Ti3TaSn2 [Cmmm, no. 65]
functional: r2SCAN meta-GGA
elastic tensor component C44: 75.7 GPa
elastic tensor component C55: 93.5 GPa
elastic tensor component C66: 58.8 GPa